{"formula": "Ga₂Nb", "sg": "Pnma, #62", "case": "O at an interstitial site", "xc": "DFT (r2SCAN)", "remark": "in a cell of 24 atoms", "binding energy of one added O atom [eV]": 1.19, "volume that one added O atom takes up [Å³]": 10.3}
{"formula": "GaTaN2", "sg": "R3m", "xc": "DFT (r2SCAN)", "net magnetic moment [μB per atom]": 0.00}
{"formula": "Ba4LaIn2HfO10", "sg": "P4/mmm", "xc": "DFT (r2SCAN)", "volume [Å³ per atom]": 16.8}
{"formula": "Na₂O₁₁Si₅", "sg": "Cmc2₁, #36", "xc": "DFT (r2SCAN)", "bulk modulus [GPa]": 51}